First-principles data

When Fm-3m HfO2(110) on R-3 CaMgC2O6(10-11) is calculated with r²SCAN+rVV10, the ideal work of separation (W_sep) is 1.34 J/m², the shortest distance across the interface is 2.17 Å and the interface dipole is 0.453 eV.

We ran r²SCAN+rVV10 on the barium zirconate (100)/tungsten diselenide (0001) interface and found that its ideal work of separation (W_sep) is 0.510 J/m², its shortest distance across the interface is 3.03 Å and its interface dipole is 0.0494 eV.

We ran r²SCAN+rVV10 on the hafnium nitride (100)/hafnium silicate (110) interface (remark: this method failed a lab check: work of separation) and found that its ideal work of separation (W_sep) is 1.20 J/m².

We ran r²SCAN+rVV10 on the Pt2B(0001)/YPt2(110) interface and found that its ideal work of separation (W_sep) is 3.30 J/m², its shortest distance across the interface is 2.51 Å and its work function of Pt2B minus that of YPt2 is 0.977 eV.

We ran r²SCAN+rVV10 on the magnesium fluoride (100)/lead sulfide (100) interface and found that its ideal work of separation (W_sep) is 0.261 J/m², its shortest distance across the interface is 3.06 Å and its interface dipole is 0.0845 eV.

We ran r²SCAN+rVV10 on Pna21 CdP2(010) on F-43m InSb(110) and found that its ideal work of separation (W_sep) is 0.432 J/m², its shortest distance across the interface is 2.65 Å and its interface dipole is -0.283 eV.

We ran r²SCAN+rVV10 on Au(001) on Mo2C(101) (ζ-Fe2N structure) and found that its separation work is 3.08 J/m², its work of adhesion (capped at twice the metal surface energy) is 2.79 J/m², its θc is 0 degrees and its interfacial spacing d is 1.78 Å.

We ran r²SCAN+rVV10 on the SrAg5(11-21)/titanium(III) oxide (01-12) interface and found that its ideal work of separation (W_sep) is 1.25 J/m², its shortest distance across the interface is 2.51 Å and its work function of SrAg5 minus that of Ti2O3 is 0.654 eV.

When Cmcm HfSi2(010) on Pnma NiSi(001), fit 2 is calculated with r²SCAN+rVV10, the ideal work of separation (W_sep) is 3.34 J/m², the shortest distance across the interface is 2.24 Å and the work function of HfSi2 minus that of NiSi is -1.13 eV.

We ran r²SCAN+rVV10 on Cmcm Zr3AlN(001) on Pnma Nb2C(100) and found that its ideal work of separation (W_sep) is 3.61 J/m², its shortest distance across the interface is 2.02 Å and its work function of Zr3AlN minus that of Nb2C is 0.452 eV.

When the tantalum monoboride (111)/copper(111) interface, coincidence cell 2 is calculated with r²SCAN+rVV10, the ideal work of separation (W_sep) is 3.63 J/m², the shortest distance across the interface is 2.15 Å and the work function of TaB minus that of Cu is -0.664 eV.

When the Zr3Al3C5(0001)/monoclinic alumina(100) interface is calculated with r²SCAN+rVV10 (remark: this method failed a lab check: work of separation), the ideal work of separation (W_sep) is 0.889 J/m².

We ran r²SCAN+rVV10 on CuPd(110) in contact with boron oxide (01−11) (remark: this method failed a lab check: a work of adhesion's change between two substrates) and found that its separation work is 0.500 J/m², its work of adhesion (capped at twice the metal surface energy) is 0.499 J/m² and its θc is 138 degrees.

We ran r²SCAN+rVV10 on indium(101) in contact with quartz-structured silica(0001) (remark: this method failed a lab check: a work of adhesion's change between two substrates) and found that its separation work is 0.240 J/m², its work of adhesion (capped at twice the metal surface energy) is 0.238 J/m² and its θc is 123 degrees. Experimentally, In on SiO2 has a work of adhesion of 0.208 J/m² (429 K, liquid metal, in ultrahigh vacuum, sessile drop).

We ran r²SCAN+rVV10 on F-43m GaAs(111)B on P-3m1 ZrSe2(0001) and found that its ideal work of separation (W_sep) is 0.494 J/m², its shortest distance across the interface is 2.42 Å and its interface dipole is -0.627 eV.

We ran r²SCAN+rVV10 on the BaMg2As2(0001)/strontium titanate (100) interface, coincidence cell 2 and found that its ideal work of separation (W_sep) is 1.45 J/m², its shortest distance across the interface is 2.06 Å and its interface dipole is 0.123 eV.